Calculations on CoCu2 [Fm-3m] with DFT (PBEsol) yield a net magnetization of 0.5 μ_B/atom.

With DFT (LDA), we obtain for ZrSi$_{5}$C$_{3}$Ge$_{3}$ [P3m1] (remark: doubtful: it includes the strain energy of another functional's geometry) an E$_{form}$ of 0.3 eV/atom.

Calculations on WSeS [P$\bar{6}$m2] ((0001) in-plane biaxial strain of +2.4%) with PBE+D3(BJ) yield an ε$_{⊥}$ (normal to the (0001) plane) of -0.826 %.

Calculations on Fe$_{5}$CoPtNi [P4/mmm] (uniaxial strain ε = -1.6% along [010]) with MACE-MPA-0 (machine-learned potential) yield a V/N of 12 Å^3/atom.

Calculations on AgAuSc$_{2}$O$_{4}$ [P$\bar{6}$m2] with revPBE yield a calculated minimum direct band gap of 2.170 eV.

Calculations on NbSn2S3Se3 [P3m1] with PBE+D3(BJ) yield an a of 3.623 angstrom, a lattice constant c of 17.64 angstrom, a crystal density of 5.494 g/cc, a mean NN distance of 2.602 angstrom, a shortest Sn nearest-neighbour distance of 2.571 angstrom and a maximum first-shell bond length around tin of 2.666 angstrom.

Calculations on Sc$_{2}$InAlN$_{4}$ [Pmmm] (5 GPa) with DFT (PBE) yield an orientationally averaged effective hole mass (harmonic average) of 0.405 m₀.

With DFT (PBE), we obtain for CsN$_{2}$ [I4/mmm] an E$_{form}$ of -0.4 eV/atom.

With hybrid DFT (HSE06), we obtain for NaScO2 [I41/amd] (at 4.5 GPa) a calculated band gap of 5.3 eV.

Calculations on CuZr [Pm-3m] (-1.5% biaxial strain in the (111) plane) with revPBE yield a net magnetization of 0.2 μ_B/atom.

Calculations on Sn$_{4}$PbGeS$_{6}$ [C2/m] with DFT (r2SCAN) yield a V/N of 25 Å^3/atom.

With DFT (PBE), we obtain for In$_{3}$AlN$_{3}$Sb [Pmm2] ([100], [001] shear strain component = +3.6%) a near-Fermi-level density of states (DOS, window half-width ≈ 0.2 eV) of 0.156 states/eV per atom.

With DFT (PBE), we obtain for MnAl$_{2}$Te$_{4}$ [Fmm2] ((001) in-plane biaxial strain of -0.8%) a largest local spin magnetic moment μ$_{spin}$ of 4.584 μ_B.

Calculations on Co3Cu [C2/m] with DFT (PBE) yield a net magnetization of 1.2 μ_B/atom.

With DFT (PBEsol), we obtain for VCuI$_{2}$F [P2/m] an avg. NN distance at the I site (4 neighbors) of 2.749 angstrom.

With TPSS, we obtain for Ba$_{2}$Ag$_{2}$CSe [P$\bar{6}$m2] (1.5 GPa) (remark: doubtful) a near-Fermi-level density of states (DOS, window half-width ≈ 0.2 eV) of 0.086 states/eV per atom.